Formula; Symmetry; System; Theory; Remark; Result
tetragonal barium peroxide; I4/mmm; Ba vacancy (V_Ba) diffusion, ion charge: 2, path: the easiest; HSE06 on a learned potential's paths; -; E_mig 1.08 eV
θ-alumina; -; interstitial Na (Na_i) diffusion, +1 charge state; r²SCAN; this method missed its lab check; diffusion barrier along [0 1 0] 0.37 eV
CaTa2O6 (calcium metatantalate); Pnma; interstitial Ca (Ca_i) diffusion, ion charge: 2, path: the easiest; HSE06 on a learned potential's paths; -; E_mig 3.86 eV
zincblende boron arsenide; -; interstitial Ar (Ar_i) diffusion, neutral; RPA+ on r2SCAN's orbitals; this method missed its lab check; migration barrier in all three dimensions 1.66 eV
monoclinic zirconia; -; interstitial Ni (Ni_i) diffusion, neutral; CCSD(T) embedded in RPA+; this method missed its lab check; migration energy within the (1 0 0) plane 1.72 eV
tetragonal tin monoxide; -; interstitial Cl (Cl_i) diffusion, +1 charge state; RPA+ on HSE06's orbitals; this method missed its lab check; migration energy within the (0 0 1) plane 1.22 eV
rutile tin dioxide; -; interstitial Mo (Mo_i) diffusion, +3 charge state, unpaired electrons: 3; r²SCAN; "At the lowest form or the saddle a carrier is only weakly bound, and spreads over much of the supercell; If the spin changes on the way, to 1 unpaired electrons, the barrier in r2SCAN could be as low as 1.38 eV; If the spin changes on the way, to 1 unpaired electrons, the barrier in HSE06 could be as low as 1.51 eV"; "migration energy barrier along the [1 0 0] direction 1.60 eV; upper bound to the energy barrier for migration in three dimensions 1.75 eV"
SiC; -; Pd migration by the interstitial mechanism, 3C, charge 0; r²SCAN; this method missed its lab check; migration barrier in all three dimensions 1.86 eV
cuprite cuprous oxide; -; interstitial N (N_i) diffusion, -1 charge state; r²SCAN; "At the lowest form the closed shell isn't the lowest electronic state; In HSE06 the form with 2 unpaired electrons is 0.26 eV lower, and its own barrier is 1.32 eV; this method missed its lab check"; migration barrier in all three dimensions 1.20 eV
orthorhombic disilicon dinitride oxide; -; interstitial Sb (Sb_i) diffusion, +1 charge state; HSE06; -; migration energy barrier along the [0 0 1] direction 1.01 eV
zircon-type hafnium silicate; -; interstitial C (C_i) diffusion, -2 charge state; HSE06; -; migration energy barrier along the [1 0 0] direction 1.37 eV
Ni; Fm-3m; Pd migration by the vacancy mechanism, fcc, on Ni's site, paired with a vacancy of Ni; r²SCAN; -; "energy barrier for three-dimensional migration 1.23 eV; highest TS energy among impurity hops 1.23 eV; diffusional activation energy 2.59 eV; monovacancy formation energy 1.52 eV; Eb (solute–vacancy, positive = attractive) 0.15 eV"
Ge (germanium); -; interstitial O (O_i) diffusion, neutral; r²SCAN; At the highest saddle the closed shell isn't the lowest electronic state; migration barrier in all three dimensions 2.07 eV
ZnO; -; Fe migration by the interstitial mechanism, wurtzite, charge +3, unpaired electrons: 5; RPA+ on HSE06's orbitals; "In r2SCAN a form with the displaced host atom further from the guest, or the host further rearranged, lies up to 0.3 eV below the lowest compact form; this method missed its lab check"; migration energy within the (0 0 1) plane 1.27 eV
Si (silicon); -; interstitial F (F_i) diffusion, -1 charge state; RPA+ on HSE06's orbitals; not checked against measurements; migration barrier in all three dimensions 0.65 eV
β-silicon nitride; -; interstitial Mg (Mg_i) diffusion, +2 charge state; HSE06; -; migration energy barrier along the [0 0 1] direction 0.10 eV
bulk 2H-tungsten diselenide; -; interstitial F (F_i) diffusion, -1 charge state; RPA+ on HSE06's orbitals; "r2SCAN's barrier changed by -0.10 eV from the smaller supercell to the larger, so it may not be converged in the cell's size; this method missed its lab check"; migration energy within the (0 0 1) plane 1.36 eV
ZnS; -; Ti migration by the interstitial mechanism, zinc-blende, charge +2, unpaired electrons: 2; HSE06; this method missed its lab check; migration barrier in all three dimensions 1.22 eV
GaP (gallium phosphide); -; interstitial Zn (Zn_i) diffusion, +2 charge state; RPA+ on HSE06's orbitals; -; migration barrier in all three dimensions 0.63 eV
α-quartz silica; -; interstitial K (K_i) diffusion, +1 charge state; r²SCAN; -; "migration energy barrier along the [0 0 1] direction 0.20 eV; upper bound to the energy barrier for migration in three dimensions 1.28 eV"
AlAs (aluminum arsenide); -; S–vacancy pair moving on the As sublattice, +2 charge state; r²SCAN; The guest and the vacancy have formal charges of one sign, so they may repel, and be kept together only by the definition; "energy barrier for three-dimensional migration 2.35 eV; highest TS energy among impurity hops 2.14 eV"
rhombohedral lithium tantalate; -; interstitial S (S_i) diffusion, -2 charge state; r²SCAN; "In r2SCAN a form with the displaced host atom further from the guest, or the host further rearranged, lies up to 0.3 eV below the lowest compact form; The lowest form's or the saddle's largest moves, in the smaller cell and then in HSE06, add up to over 0.8 Å, so HSE06's value is less sure"; "migration energy barrier along the [1 -1 -1] direction 0.75 eV; upper bound to the energy barrier for migration in three dimensions 1.05 eV"
ZnTe; F-43m; As migration by the interstitial mechanism, zinc-blende, charge -1; HSE06; -; energy barrier for three-dimensional migration 0.43 eV
zincblende boron nitride; -; interstitial Mn (Mn_i) diffusion, neutral, unpaired electrons: 1; RPA+ on r2SCAN's orbitals; "If the spin changes on the way, to 3 unpaired electrons, the barrier in r2SCAN could be as low as 1.60 eV; If the spin changes on the way, to 3 unpaired electrons, the barrier in HSE06 could be as low as 1.38 eV; this method missed its lab check"; migration barrier in all three dimensions 2.22 eV
rutile germanium dioxide; -; S–vacancy pair moving on the O sublattice, neutral; r²SCAN; -; "energy barrier for three-dimensional migration 3.56 eV; highest TS energy among impurity hops 2.00 eV"
polar orthorhombic hafnium oxide; -; interstitial Au (Au_i) diffusion, -1 charge state; RPA+ on HSE06's orbitals; "In r2SCAN a form with the displaced host atom further from the guest, or the host further rearranged, lies up to 0.1 eV below the lowest compact form; this method missed its lab check"; diffusion barrier along [0 0 1] 1.36 eV
MoS2; P63/mmc; Ge migration by the interstitial mechanism, bulk 2H, charge 0; HSE06; r2SCAN's barrier changed by -0.16 eV from the smaller supercell to the larger, so it may not be converged in the cell's size; migration barrier within the (0 0 1) plane 0.71 eV
β-gallium oxide; -; interstitial F (F_i) diffusion, +1 charge state; r²SCAN; "The lowest form's or the saddle's largest moves, in the smaller cell and then in HSE06, add up to over 0.8 Å, so HSE06's value is less sure; At the highest saddle the closed shell isn't the lowest electronic state"; "migration energy barrier along the [0 1 0] direction 1.40 eV; diffusion barrier in the (2 0 -1) plane (upper limit) 2.47 eV; upper bound to the energy barrier for migration in three dimensions 2.57 eV"
hexagonal lanthanum oxide; -; interstitial Au (Au_i) diffusion, -1 charge state; r²SCAN; In r2SCAN a form with the displaced host atom further from the guest, or the host further rearranged, lies up to 0.2 eV below the lowest compact form; "migration barrier within the (0 0 1) plane 0.88 eV; upper bound to the energy barrier for migration in three dimensions 2.00 eV"
NaCl; -; Na migration by the vacancy mechanism, rock-salt, charge -1; CCSD(T) embedded in RPA+; -; migration barrier for the shortest hop (3.97 Å) 0.66 eV
InP (indium phosphide); -; interstitial Pd (Pd_i) diffusion, neutral; CCSD(T) embedded in RPA+; The region's orbitals weren't clearly set apart from the rest in both structures, so the two regions may not be alike; migration barrier in all three dimensions 0.68 eV
ZnSe (zinc selenide); -; interstitial In (In_i) diffusion, +1 charge state; r²SCAN; -; energy barrier for three-dimensional migration 0.48 eV